Simulation summary

Q: What does DFT (PBE) give for Ti3IrSi4 (space group Pm, monoclinic) (under biaxial strain of -1% in the (001) plane)?
A: The volume is 14.5 Å³ per atom.

Q: What does SevenNet-0 (machine-learned potential) give for LiScF4 (space group R-3m, rhombohedral)?
A: The elastic constant C44 is 34.74 GPa, the Poisson's ratio (Hill average) is 0.312, the longitudinal speed of sound in a polycrystal is 5.473 km/s, the transverse speed of sound in a polycrystal is 2.860 km/s and the elastic Debye temperature is 422.5 K.

Task: estimate the DFT (PBE) result for a sheet of SnS2 (+1% biaxial strain in its plane).
Answer: hole mass (harmonic mean over directions) 0.489 m_e, energy relative to the unstrained cell 2.017 meV/atom and mean in-plane stress, positive in tension 0.841 N/m

Task: estimate the DFT (PBE) result for Hf2Ti2TaN5 (space group R3m, rhombohedral).
Answer: volume 10.7 Å³ per atom

Task: estimate the DFT (PBE) result for Sr2SnHfO6 (space group Fm-3m, cubic).
Answer: formation energy -2.80 eV per atom

Q: What does vdW-DF give for WHfV2O8 (space group Cmmm, orthorhombic) (FM state) (remark: doubtful: it includes the strain energy of another functional's geometry)?
A: The formation energy is -2.69 eV per atom.

Q: What does r2SCAN meta-GGA give for InGa5N6 (space group P3m1) (+3% biaxial strain in the (0001) plane, other dimensions held)?
A: The mean distance to the nearest neighbour is 1.985 Å, the shortest distance from In to its first shell of neighbours is 2.106 Å and the longest distance from In to its first shell of neighbours is 2.211 Å.

Q: What does HSE06@PBE give for SiGe3O8 (space group Immm, orthorhombic) (under biaxial strain of -2% in the (001) plane)?
A: The calculated band gap is 4.31 eV.

Q: What does DFT (PBEsol) give for Zr4HfO10 (space group R-3m, rhombohedral)?
A: The electron effective mass is 0.82 electron masses.

Task: estimate the PET-OMat-S (machine-learned potential) result for AlB3P4 (space group P-6m2, hexagonal) (remark: doubtful: it includes the strain energy of another functional's geometry).
Answer: formation energy 0.41 eV per atom

Task: estimate the DFT (PBE) result for InSc2GaN4 (space group I-4m2, tetragonal) (shear strain of +3% between the [100] and [001] directions).
Answer: electron effective mass 0.26 electron masses

Task: estimate the DFT-LDA result for ReSeO6 (space group P6/mmm, hexagonal).
Answer: density 5.365 g/cm³, mean distance to the nearest neighbour 1.858 Å, lattice constant a 7.184 Å, lattice constant c 7.503 Å and mean distance from the Re site to its 6 nearest neighbours 1.848 Å